Computed values

We ran PBE0-D3(BJ) on r²SCAN+rVV10 geometries on the reaction Si-H + CH3OH → Si-OCH3 + H2 of one molecule with one Si-H bond in amorphous hydrogenated silicon with 10 at.% hydrogen content (simulated as H12Si108) (at one 1.49 Å bond picked for a low product, with the attacked Si bonded to 1 H and 3 Si, and the leaving H to 1 Si) (remark: not checked against measurements; a learned potential made the glass; some cells of the glass have a lower form) and found that its energy of the molecule beside the bond before it reacts (relative to the free gas and the empty glass) is -0.23 eV. When the reaction Si-CH3 + H2S → Si-SH + CH4 of one molecule with one Si-CH3 bond in organosilicate glass (SiCOH) with CH3/Si = 1/3 (Si30C10O55H30 model) (at one 1.84 Å bond picked for a low transition state, with the attacked Si bonded to 3 O and 1 C, and the leaving C to 3 H and 1 Si at angles of 109°, 111° and 112° to the bond) is calculated with r²SCAN on r²SCAN+rVV10 geometries (remark: not checked against measurements; the glass is a bond-switching model), the energy of the molecule beside the bond before it reacts (relative to the free gas and the empty glass) is -0.21 eV. We ran r²SCAN+rVV10 on the reaction Si-O + H2 → Si-H + H-O of one molecule with one Si-O bond in a-SiO2 with a low mass density (at one 1.63 Å bond picked for a low transition state, with the attacked Si bonded to 4 O, and the leaving O to 2 Si at an angle of 125° to the bond) (remark: not checked against measurements; the glass is a bond-switching model) and found that its energy of the molecule beside the bond before it reacts (relative to the free gas and the empty glass) is -0.09 eV. We ran rev-vdW-DF2 on r²SCAN+rVV10 geometries on the reaction Se-Se + H2 → Se-H + H-Se of one molecule with one Se-Se bond in amorphous As2Se3 (at one 2.36 Å bond picked as typical, with the attacked Se bonded to 1 Se and 1 As, and the leaving Se to 1 Se and 1 As at an angle of 108° to the bond) (remark: not checked against measurements; a learned potential made the glass) and found that its energy of the molecule beside the bond before it reacts (relative to the free gas and the empty glass) is 0.58 eV. When the reaction W-O + HBr → W-Br + H-O of one molecule with one W-O bond in amorphous WO3 (at one 1.91 Å bond picked as typical, with the attacked W bonded to 5 O, and the leaving O to 2 W at an angle of 108° to the bond) is calculated with rev-vdW-DF2 on r²SCAN+rVV10 geometries (remark: not checked against measurements; a learned potential made the glass; its cells are open ones, with large voids; the search is unsure in glasses with a metal), the energy of the molecule beside the bond before it reacts (relative to the free gas and the empty glass) is -0.55 eV. When the reaction Ge-S + NH3 → Ge-NH2 + H-S of one molecule with one Ge-S bond in GeS2 glass (at one 2.22 Å bond picked as typical, with the attacked Ge bonded to 4 S, and the leaving S to 2 Ge at an angle of 100° to the bond) is calculated with r²SCAN on r²SCAN+rVV10 geometries (remark: not checked against measurements; a learned potential made the glass; other bonds change too), the energy of the molecule beside the bond before it reacts (relative to the free gas and the empty glass) is 0.12 eV. When the reaction Si-O + H2 → Si-H + H-O of one molecule with one Si-O bond in Al2SiO5 glass (at one 1.57 Å bond picked for a low transition state, with the attacked Si bonded to 4 O, and the leaving O to 1 Si and 1 Al at an angle of 147° to the bond) is calculated with PBE0-D3(BJ) on r²SCAN+rVV10 geometries (remark: not checked against measurements; a learned potential made the glass; the search is unsure in glasses with a metal), the energy of the molecule beside the bond before it reacts (relative to the free gas and the empty glass) is 0.05 eV. We ran r²SCAN+rVV10 on the reaction Hf-O + NH3 → Hf-NH2 + H-O of one molecule with one Hf-O bond in HfAl2O5 glass (at one 2.12 Å bond picked as typical, with the attacked Hf bonded to 6 O, and the leaving O to 2 Al and 1 Hf at angles of 117° and 132° to the bond) (remark: not checked against measurements; a learned potential made the glass; other bonds change too; the search is unsure in glasses with a metal) and found that its energy of the molecule beside the bond before it reacts (relative to the free gas and the empty glass) is 0.35 eV.